DFT results

1. ordered HfTe1.5Se0.5 [P-3m1]: HSE06 hybrid DFT computed minimum direct band gap 0.20 eV, computed SOC-corrected band gap 0.00 eV
2. Tl2Al2O(PO4)2 [P-1]: r2SCAN meta-GGA atomic volume 15.4 Å³/atom